Computed values

r²SCAN+rVV10 predicts that the reaction As-As + H2 → As-H + H-As of one molecule with one As-As bond in glassy As2Se3 (at one 2.54 Å bond picked for a low transition state, with the attacked As bonded to 2 Se and 1 As, and the leaving As to 2 Se and 1 As at angles of 84° and 99° to the bond, with the molecule beside it, before it reacts) (remark: a learned potential made the glass) has a Bader charge on the attacked As atom of 0.36 e, an atoms-in-molecules (AIM) net charge of the leaving arsenic of 0.33 e, a q_Bader(attacking H of the molecule) of -0.03 e and a net atomic charge of the transferred H from Bader analysis of 0.00 e.